Calculated properties

ordered Cd0.5Zn0.5Se (space group R3m, rhombohedral) (+2% biaxial strain parallel to (0001)) was studied in Stillinger-Weber (force field) (remark: without LO-TO splitting), where its highest-frequency Γ mode without LO–TO splitting equals 310 cm^-1.
Within r²SCAN+D3(BJ), Ga7AlP8 (space group P-4m2) (+1.2% biaxial strain in the (001) plane) is found to have a hole effective mass (harmonic mean over directions) of 0.246 mₑ, a strain energy per atom of 2.663 meV atom⁻¹ and an avg. in-plane stress (+ = tension) of 1.751 GPa.